{"compound": "tavorite-type LiNiSO4F", "system": "neutral oxygen-site vacancy (V_O) (site 2 of 4), supercell size: 32 atoms", "method": "HSE06 hybrid DFT", "average outward displacement of the defect's nearest neighbors [Å]": 0.009, "maximum displacement of a host atom from its unrelaxed position [Å]": 0.818}
{"compound": "MgSn2ZnO4", "space_group": "Pm", "system": "neutral O vacancy (site 1 of 4), 32-atom cell", "method": "r2SCAN+D3(BJ)", "average outward displacement of the defect's nearest neighbors [Å]": -0.037, "maximum displacement of a host atom from its unrelaxed position [Å]": 0.200}
{"compound": "lanthanum indium bismuth selenide LaIn2BiSe4", "space_group": "No. 10", "system": "neutral indium-site vacancy (V_In) (site 2 of 2), supercell size: 32 atoms", "method": "r2SCAN meta-GGA", "average outward displacement of the defect's nearest neighbors [Å]": -0.005, "maximum displacement of a host atom from its unrelaxed position [Å]": 0.258}
{"compound": "lanthanum chromium aluminum germanide La3CrAl3Ge2", "space_group": "No. 157", "system": "neutral germanium-site vacancy (V_Ge), supercell size: 27 atoms", "method": "GGA-PBEsol", "average outward displacement of the defect's nearest neighbors [Å]": 0.010, "maximum displacement of a host atom from its unrelaxed position [Å]": 0.126}
{"compound": "Nb2Mo4IrAl", "space_group": "Pm", "system": "neutral Al vacancy, 32-atom cell", "method": "r2SCAN meta-GGA", "average outward displacement of the defect's nearest neighbors [Å]": -0.018, "maximum displacement of a host atom from its unrelaxed position [Å]": 0.145}
{"compound": "intermetallic Ta2RuPt", "space_group": "No. 139", "system": "neutral platinum-on-tantalum antisite defect (Pt_Ta), supercell size: 32 atoms", "method": "r2SCAN meta-GGA", "average outward displacement of the defect's nearest neighbors [Å]": -0.049, "maximum displacement of a host atom from its unrelaxed position [Å]": 0.148}
{"compound": "intermetallic YZr3Al8", "space_group": "No. 156", "system": "neutral zirconium-on-aluminum antisite defect (Zr_Al) (site 1 of 4), supercell size: 36 atoms", "method": "r2SCAN meta-GGA", "average outward displacement of the defect's nearest neighbors [Å]": 0.059, "maximum displacement of a host atom from its unrelaxed position [Å]": 0.095}
{"compound": "Ga2AlBAs4", "space_group": "No. 160", "system": "neutral boron-site vacancy (V_B), supercell size: 72 atoms", "method": "r2SCAN meta-GGA", "average outward displacement of the defect's nearest neighbors [Å]": 0.066, "maximum displacement of a host atom from its unrelaxed position [Å]": 0.580}